1. bilayer of α-In2Se3-type Ga2Se3 (fourfold side up) on α-In2Se3-type Ga2Se3 (fourfold side down) in AbBcA CaBbC stacking, stacking listed bottom to top, anions in uppercase: HSE06-D3(BJ) on r²SCAN+rVV10 geometries (remark: not checked against measurements; sensitive to the layer spacing, which this method didn't relax) energy relative to AbBcA BcAaB stacking 18.52 meV per unit cell